Compound, Symmetry, System, measured, Functional, Result
Ba2CuZn3Sn4, C222, -, -, r²SCAN, length of lattice vector a 6.677 Å; lattice constant b 6.683 Å; lattice constant c 11.23 Å
HfTi5C3N3, P4mm, -, -, r²SCAN, length of lattice vector a 3.080 Å; lattice constant c 12.96 Å
KRhSe₂, "R3̄m, No. 166", "Ba dopant on a K site, 25% Ba", -, r²SCAN, length of lattice vector a 3.931 Å; lattice constant c 20.69 Å; average distance from the dopant site to its 6 nearest neighbors 3.210 Å
Ca2Zn3Ga4Al, P-4m2, -, -, r²SCAN, length of lattice vector a 4.094 Å; lattice constant c 11.23 Å
SnGe4, Cm, -, -, r²SCAN, length of lattice vector a 13.71 Å; lattice constant b 4.141 Å; lattice constant c 10.16 Å
PdAuBi₄, "P2₁/c, No. 14", -, -, r²SCAN, length of lattice vector a 6.875 Å; lattice constant b 6.871 Å; lattice constant c 6.872 Å; volumetric mass density 11.66 g/cm3; average nearest-neighbor distance 2.802 Å; conventional unit-cell parameter β 90.05 degrees
Nb2C, P-3m1, -, "a = 3.122, c = 4.964 Å (Mo2C type), density 7.85 g/cm³ (Mo2C type, x-ray)", r²SCAN, length of lattice vector a 3.132 Å; lattice constant c 4.981 Å; volumetric mass density 7.761 g/cm3; average nearest-neighbor distance 2.197 Å; shortest interatomic distance 2.197 Å
fluorite neptunium dioxide, -, "Y dopant on a Np site, 1 in 8", -, GGA-PBEsol, length of lattice vector a 5.316 Å; average distance from the dopant site to its 8 nearest neighbors 2.347 Å; relative variation of the volume per atom -0.619 %
Cd₇ZnTe₈, "P3m1, No. 156", "Cl dopant on a Te site (site 3 of 8), 1 in 24", -, r²SCAN, length of lattice vector a 4.596 Å; lattice constant c 30.12 Å; average distance from the dopant site to its 4 nearest neighbors 2.830 Å; relative variation of the volume per atom 0.022 %
ZrV2Te6, -, sheet, -, r²SCAN, length of lattice vector a 3.875 Å; lattice constant b 19.18 Å; thickness t measured between outermost atomic centres 3.586 Å
Ta5Nb4, Fmmm, -, -, r²SCAN, length of lattice vector a 4.668 Å; lattice constant b 9.920 Å; lattice constant c 14.02 Å; volumetric mass density 13.05 g/cm3; average nearest-neighbor distance 2.844 Å; Ta–neighbour distance averaged over the 8 closest atoms 2.866 Å
CaMnRhP2, I-4m2, -, -, GGA-PBEsol, length of lattice vector a 3.935 Å; lattice constant c 9.637 Å; volumetric mass density 5.783 g/cm3; average nearest-neighbor distance 2.435 Å; shortest interatomic distance 2.280 Å
Pb₄AsSbBr₂, "P2/m, No. 10", "I dopant on a Br site (site 2 of 2), 1 in 8", -, r²SCAN, length of lattice vector a 7.769 Å; lattice constant b 4.486 Å; lattice constant c 7.982 Å; average distance from the dopant site to its 6 nearest neighbors 3.381 Å; relative variation of the volume per atom 1.098 %
V₄SiSe₈, "F4̄3m, No. 216", -, -, GGA-PBEsol, length of lattice vector a 9.965 Å; volumetric mass density 5.797 g/cm3; average nearest-neighbor distance 2.371 Å; shortest interatomic distance 2.341 Å
CsLiTlBi, "R3m, No. 160", "Sb dopant on a Bi site, 1 in 8", -, r²SCAN, length of lattice vector a 4.919 Å; lattice constant c 21.56 Å; average distance from the dopant site to its 3 nearest neighbors 2.801 Å; relative variation of the volume per atom -0.488 %
TiTaW₂Co₁₂, "Amm2, No. 38", "Hf dopant on a W site (site 1 of 2), 1 in 4", -, r²SCAN, length of lattice vector a 5.058 Å; lattice constant b 7.156 Å; lattice constant c 10.11 Å; average distance from the dopant site to its 12 nearest neighbors 2.579 Å; relative variation of the volume per atom 1.107 %
Ta₂WMn, "Fm3̄m, No. 225", -, -, GGA-PBEsol, length of lattice vector a 6.256 Å; volumetric mass density 16.30 g/cm3; average nearest-neighbor distance 2.709 Å; shortest interatomic distance 2.709 Å
Ta₆PtSn, "Pm3̄, No. 200", -, -, r²SCAN, length of lattice vector a 5.235 Å
NiSiP₂, "P3m1, No. 156", "Sn dopant on a Si site, 25% Sn", -, r²SCAN, length of lattice vector a 3.521 Å; lattice constant c 6.465 Å; average distance from the dopant site to its 4 nearest neighbors 2.489 Å; relative variation of the volume per atom 4.002 %
Ti5Se4, I4/m, "Ta substituting for Ti (12-fold site), 1 in 15", -, r²SCAN, length of lattice vector a 9.702 Å; lattice constant c 3.486 Å; average distance from the dopant site to its 12 nearest neighbors 2.803 Å; relative variation of the volume per atom 0.166 %
NbVAl6, P4/mmm, -, -, r²SCAN, length of lattice vector a 3.793 Å; lattice constant c 8.408 Å
In3GaAs2Sb2, C2, "Al substituting for In (site 2 of 2), 1 in 12", -, r²SCAN, length of lattice vector a 13.78 Å; lattice constant b 6.208 Å; lattice constant c 6.201 Å; average distance from the dopant site to its 4 nearest neighbors 2.613 Å; relative variation of the volume per atom -1.221 %
Ta₂WAlC₂, "P3m1, No. 156", -, -, r²SCAN, length of lattice vector a 3.074 Å; lattice constant c 18.99 Å
C40 chromium disilicide, -, "Co dopant on a Si site, 1 in 18", -, r²SCAN, length of lattice vector a 4.398 Å; lattice constant c 6.268 Å; average distance from the dopant site to its 10 nearest neighbors 2.483 Å; relative variation of the volume per atom 0.561 %
InAl3P2As2, R3m, -, -, HSE06, length of lattice vector a 4.020 Å; lattice constant c 39.37 Å; volumetric mass density 3.684 g/cm3; average nearest-neighbor distance 2.415 Å; shortest interatomic distance 2.356 Å
UPdCu4, F-43m, -, -, r²SCAN, length of lattice vector a 6.976 Å
Sn₂Ge₅, "P1̄, No. 2", "Si dopant on a Ge site (site 2 of 5), 1 in 20", -, r²SCAN, length of lattice vector a 4.175 Å; lattice constant b 5.939 Å; lattice constant c 15.10 Å; average distance from the dopant site to its 4 nearest neighbors 2.446 Å; relative variation of the volume per atom -0.551 %
Sr3CaFe4O12, Amm2, -, -, GGA-PBEsol, length of lattice vector a 7.510 Å; lattice constant b 7.515 Å; lattice constant c 7.554 Å
La2VIr4Si3, P-4m2, -, -, r²SCAN, length of lattice vector a 4.167 Å; lattice constant c 10.22 Å
La2Au3ZnGa4, P-4m2, -, -, r²SCAN, length of lattice vector a 4.396 Å; lattice constant c 10.63 Å
GaAlP₂, "P2₁/m, No. 11", "As dopant on a P site (next to 2 Al, 1 Ga and 1 P), 1 in 16", -, r²SCAN, length of lattice vector a 6.689 Å; lattice constant b 3.863 Å; lattice constant c 6.839 Å; average distance from the dopant site to its 4 nearest neighbors 2.418 Å; relative variation of the volume per atom 0.757 %
Co₃CuS₈, "R3̄, No. 148", "Sn dopant on a Co site, 1 in 6", -, GGA-PBEsol, length of lattice vector a 7.931 Å; lattice constant c 9.694 Å; average distance from the dopant site to its 6 nearest neighbors 2.575 Å; relative variation of the volume per atom 8.078 %